The etch reaction ZnF2(s) + 2 NMe3(g) → ZnF2(NMe3)2(g) of bulk crystalline ZnF₂ (space group P42/mnm) was studied in HSE06-D3(BJ)//r2SCAN+rVV10 (remark: only r2SCAN+rVV10 has a lab check's verdict), where its overall reaction energy per removed atom equals 0.59 eV.
Within r2SCAN, the Si vacancy near the interface of a SiO₂ layer on 4H-SiC(11̄00) (3.8 Å into the 4H-SiC from interface 2, at a site bonded to 4 C, Fermi level at the VBM of 4H-SiC, against Si) (remark: one site in one model; not checked against measurements) is found to have an E_f (q = -1) of 8.62 eV, an E_f (q = -2) of 10.63 eV, an E_f (q = -3) of 13.14 eV and an E_f (q = -4) of 16.10 eV.
Within r2SCAN, interstitial Fe in Si2CN4 (space group Aea2) (remark: a lower state may be missing) is found to have a μ_Fe in the PAW sphere at defect charge state q = +2 of 3.52 μ_B, a μ_Fe in the PAW sphere at defect charge state q = +1 of 3.02 μ_B, a μ_Fe in the PAW sphere at defect charge state q = 0 of 2.35 μ_B, a μ_Fe in the PAW sphere at defect charge state q = -1 of 2.86 μ_B, a μ_Fe in the PAW sphere at defect charge state q = -2 of 2.13 μ_B and a μ_Fe in the PAW sphere at defect charge state q = -3 of 1.10 μ_B.
Within LAK on r2SCAN geometries, GaSb (F-43m) with Bi replacing 3.12% of the Sb atoms (5.5×10²⁰ cm⁻³) (periodic array of neutral dopants, at the undoped r2SCAN+rVV10 lattice, no spin-orbit coupling) (remark: not checked against measurements) is found to have a ratio of doped to pristine conduction band velocity where E_F would lie with one electron per dopant, corrected for the array's zone folding of 1.01, an unfolded conduction-band spectral weight at the Fermi level expected for one electron per dopant of 99 %, a Bi character of the CB (at E_F for 1 e⁻ per dopant) of 1.8 % and a wavefunction weight of the undoped conduction band on the replaced atom, at the nominal Fermi level for one electron per impurity atom of 1.6 %.
Within r2SCAN, an In atom (bonded to 6 O; 2.99 Å from the defect) at interstitial H (charge +1; as a hydroxyl; nearest metals In at 2.8 Å, In at 2.9 Å, In at 2.9 Å, In at 3.0 Å and In at 3.0 Å) in non-crystalline In–Ga–Zn oxide with [In]:[Ga]:[Zn] = 10:1:1 (remark: such values missed their lab check, which had only other elements; a learned potential made the glass; includes a lasting rearrangement of the glass) is found to have a quadrupole coupling constant C_Q of ¹¹⁵In of -142 MHz and a quadrupole asymmetry parameter η of 0.31.
An O atom (bonded to 1 In and 2 Ga; 2.80 Å from the defect) at interstitial H (charge +1; as a hydroxyl; nearest metals Ga at 2.3 Å, In at 2.5 Å, Ga at 2.8 Å, In at 2.9 Å and Zn at 3.0 Å) in non-crystalline In–Ga–Zn oxide with [In]:[Ga]:[Zn] = 5:1:3 was studied in r2SCAN (remark: such values missed their lab check; a learned potential made the glass; includes a lasting rearrangement of the glass), where its ¹⁷O QCC (C_Q) equals 4.33 MHz and its quadrupole asymmetry parameter η equals 0.18.
Within HSE06, N_O defect near the interface between amorphous HfO₂ and the amorphous InGaZn₄O₇ beneath it (0.7 Å into the amorphous HfO2 from interface 2, at a site bonded to 3 Hf, Fermi level at the VBM of amorphous InGaZn4O7, against N2 molecules and O2 molecules) (remark: one site in one model; includes a wider rearrangement of the stack; not converged with the cell's size; its depth differs with its charge; not checked against measurements) is found to have an E_f (q = +5) of -6.06 eV and an E_f (q = +3) of -1.33 eV.
the protonolysis reaction In(CH₃O)F₂(g) + CH₃OH(g) → In(CH₃O)₂F(g) + HF(g) was studied in ωB97X-D3(BJ), where its In-O bond length in the first product (bond formed by the reaction) equals 1.95 Å, its MBO of the newly formed In–O bond in product 1 equals 1.01, its q_In (Hirshfeld, product 1) equals 0.86 e, its d(H–F) of the new bond in the second product equals 0.93 Å and its H–F Mayer bond order in the second product (new bond) equals 0.97.
C-site H in 4H-SiC (space group P6₃mc, hexagonal) (4H polytype, quasi-cubic (k) C site, charge -1, H relaxed off the site, no free-carrier scattering, 1e20 defects/cm³, 300 K, relaxation-time approximation) was studied in r2SCAN + T-matrix and Boltzmann transport (remark: this method missed its lab check on dopants that give free carriers; the defect's scattering is probably a little low; rough, as a distortion around the defect is nearly unstable), where its upper cutoff frequency for 50% of the cumulative phonon thermal conductivity equals 5.2 THz and its phonon mean free path at 50% cumulative thermal conductivity equals 74 nm.
Hf-site Ti next to the H interstitial in polar orthorhombic HfO₂ (space group Pca2₁, orthorhombic) (charge 0, spin 1/2, about C1 symmetry, nucleus: Hf with 7 O at 2.04 to 2.23 Å, 3.32 Å from the atom with the most spin) was studied in PBEsol on HSE06 geometries (remark: hardly checked against measurements for such a metal; the electron may be partly the host's own; the isotropic part lacks core polarization), where its isotropic hyperfine coupling constant of ¹⁷⁷Hf equals 8.64 MHz and its ¹⁷⁷Hf anisotropic hyperfine parameter b (A∥ = a + 2b) equals -0.24 MHz.
Y-site Al next to interstitial O in cubic Y₂O₃ (charge -2, C1 symmetry, local vibrational mode: the 2nd highest of 5, mainly a stretch of O-Al) was studied in HSE06 at r2SCAN's lattice (remark: its lab check passed, but had no case like this), where its harmonic wavenumber equals 712 1/cm.
Within PBEsol, the band of the bend of CH bonded to three Si (2 modes per cell) at the reacting site before the step Cl* + H* → HCl(g) (at neighbouring atoms of two dimers in one row (Si-Cl and C-H)) on otherwise uncovered (001) face of silicon in its 2×1 reconstruction (2.4 nm² cell) is found to have an intensity-weighted band center in the harmonic approximation of 882 1/cm.